Simulation summary

Within HSE06, monoclinic Mg₃Pd(OH)₆Cl₂ [C2/m, #12] is found to have a computed least direct gap of 3.65 eV and a computed band gap with spin-orbit coupling of 3.58 eV.

Within HSE06, Ga2Ti2O7 [I4/m] is found to have a computed least direct gap of 3.76 eV.